DFT results

## WN (Pm-3m), La_W, rich limits from the elemental reference phases or the onset of spontaneous vacancy formation, neglecting secondary compound phases
r²SCAN results
remark: not checked against measurements
solution energy of La under W-rich conditions, relative to bulk La: 4.18 eV
solution energy of La under N-rich conditions, relative to bulk La: 3.22 eV

## Ti₂CN (I4₁/amd), Ni_N, chemically ordered alloy
r²SCAN results
remark: not checked against measurements
solution energy of Ni relative to bulk Ni and N₂: 5.65 eV

## NbN (P-6m2), Hf on Nb's site
RPBE on r²SCAN geometries results
remark: not checked against measurements
solution energy of Hf relative to bulk Hf and bulk Nb: -0.29 eV

## IrSi (Pnma), Inᵢ
optB86b-vdW on r²SCAN geometries results
remark: not checked against measurements; it pushes an atom of Ir off its site
E_sol(In) vs. bulk In: 2.74 eV

## RhSi (Pnma), K_Rh, rich limits from the elemental reference phases or the onset of spontaneous vacancy formation, neglecting secondary compound phases
PBEsol on r²SCAN geometries results
remark: not checked against measurements
solution energy of K under Rh-rich conditions, relative to bulk K: 6.10 eV
solution energy of K under Si-rich conditions, relative to bulk K: 4.33 eV

## Ta₄N₅ (I4/m), Y_Ta, rich limits from the elemental reference phases or the onset of spontaneous vacancy formation, neglecting secondary compound phases
RPBE on r²SCAN geometries results
remark: not checked against measurements
solution energy of Y under Ta-rich conditions, relative to bulk Y: -0.33 eV
solution energy of Y under N-rich conditions, relative to bulk Y: -2.10 eV

## RhAl (Pm-3m), Zr_Al
RPBE on r²SCAN geometries results
remark: not checked against measurements
solution energy of Zr relative to bulk Zr and bulk Al: 0.92 eV

## PtAl₂ (Fm-3m), Sb_Pt
RPBE on r²SCAN geometries results
remark: not checked against measurements
solution energy of Sb relative to bulk Sb and bulk Pt: 2.45 eV

## MoP (P-6m2), Cl bound to the P vacancy, Cl with 6 Mo and 2 P neighbors, including P vacancy formation, chemical potentials from gaseous Cl₂ for Cl and the pure element for P
PBEsol on rescaled r²SCAN geometries results
remark: not checked against measurements
solution energy E_sol excluding zero-point energy: 3.06 eV
solution energy E_sol with r²SCAN ZPE: 3.09 eV

## Ni₃Si (Pm-3m), K_Si
r²SCAN results
remark: not checked against measurements
solution energy of K relative to bulk K and bulk Si: 6.89 eV

## Ta₅N₆ (P6₃/mcm), In_N
optB86b-vdW on r²SCAN geometries results
remark: not checked against measurements
solution energy of In relative to bulk In and N₂: 5.98 eV

## Ta₂AlC (P6₃/mmc), B bound to the C vacancy, B–Ta coordination number 6, E_f(V_C) included, reference states: rhombohedral α-B and elemental C
r²SCAN+rVV10 on rescaled r²SCAN geometries results
remark: not checked against measurements
solution energy E_sol excluding zero-point energy: 0.12 eV

## Ti₃SiC₂ (P6₃/mmc), Y_Ti, lowest-energy inequivalent site
PBEsol on r²SCAN geometries results
remark: not checked against measurements
solution energy of Y relative to bulk Y and bulk Ti: 1.83 eV

## RuTi (Pm-3m), F bound to the Ru vacancy, 1 Ru and 4 Ti around the F atom, energy to form the vacancy counted, F₂ gas as the F source, removed Ru placed in a pure Ru reservoir
PBEsol on rescaled r²SCAN geometries results
remark: not checked against measurements
solution energy E_sol excluding zero-point energy: 0.08 eV
solution energy E_sol with r²SCAN ZPE: 0.10 eV

## Ir_i in amorphous TiSi₂O₆, q = +2 e, Fermi level in mid-gap, arithmetic mean over the global-minimum sites of the cells
PBEsol on r²SCAN geometries results
remark: not checked against measurements; a learned potential made the glass; the glass settled further in some cells
E_sol vs. bulk Ir: 3.92 eV
incorporation energy relative to an isolated Ir atom: -4.46 eV

## VN (P-6m2), Mn_V
PBEsol on r²SCAN geometries results
remark: not checked against measurements
solution energy of Mn relative to bulk Mn and bulk V: 1.92 eV